First-principles data

Task: estimate the DFT (r2SCAN) result for Nb₂Cr (No. 139).
Answer: logarithmic derivative of the magnetic moment with respect to volume 13.8 and K 176 GPa

Q: What does DFT (r2SCAN) give for Nb₂Mn₃Si (No. 194)?
A: The logarithmic derivative of the magnetic moment with respect to volume is 2.26 and the K is 179 GPa.

Task: estimate the DFT (r2SCAN) result for Ni₂CrS₄ (No. 74).
Answer: logarithmic derivative of the magnetic moment with respect to volume 2.13 and K 85.9 GPa

Q: What does DFT (r2SCAN) give for La₂Ni₃Ga (No. 194)?
A: The logarithmic derivative of the magnetic moment with respect to volume is 3.64 and the K is 84.1 GPa.

Q: What does r²SCAN+rVV10 give for MnNbS4 (P2/m)?
A: The logarithmic derivative of the magnetic moment with respect to volume is 0.59 and the K is 30.5 GPa.

Q: What does DFT (r2SCAN) give for NiCu (No. 12)?
A: The logarithmic derivative of the magnetic moment with respect to volume is 2.10 and the K is 190 GPa.

Task: estimate the DFT (r2SCAN) result for Cu₃SiO₄ (No. 121).
Answer: logarithmic derivative of the magnetic moment with respect to volume 0.03 and K 146 GPa

Task: estimate the DFT (r2SCAN) result for Mn2Co3IrAl2 (P-4m2).
Answer: logarithmic derivative of the magnetic moment with respect to volume 0.78 and K 200 GPa